Compound, Symmetry, Theory, Heat of formation [eV/atom]
Ca2MgCu4Ga3, P-4m2, r2SCAN meta-GGA, -0.28
Ca2C2H, No. 15, r2SCAN meta-GGA, -0.27
Bi, C2/m, r2SCAN+rVV10, 0.07
K4In3RuO8, R-3m, r2SCAN meta-GGA, -1.65
LaNiZn2Al, No. 44, r2SCAN meta-GGA, -0.40
Sn3Sb2Te, No. 70, r2SCAN+rVV10, -0.08
Tm3CuO6, No. 2, r2SCAN meta-GGA, -3.17
Cs2KAlBi2, Ibam, r2SCAN+rVV10, -0.51